Formula  Space group  Theory  Remark  Result
hexagonal Ca₃SeC₃  P6̄m2  DFT-PBEsol  -  V/N 18 Å^3/atom
monoclinic SrC₂N₂Se₂  C2/c  DFT-r2SCAN  without LO-TO splitting  top zone-centre optical mode 2086 cm⁻¹